DFT results

With anisotropic Eliashberg theory in PBEsol, we obtain for Zr4Zn2O (space group C2/m) a superconducting temperature by anisotropic Eliashberg theory of 5.5 K.
With anisotropic Eliashberg theory in PBEsol, we obtain for TaV₂C (space group P4/nmm, tetragonal) a superconducting temperature by anisotropic Eliashberg theory of 2.1 K.